First-principles data

## monoclinic Ca₂InRuO₆ [C2/m]
r2SCAN results
calculated lowest direct bandgap: 1.36 eV

## rhombohedral Ba₃SbO₆ [R-3]
HSE06 results
calculated lowest direct bandgap: 0.59 eV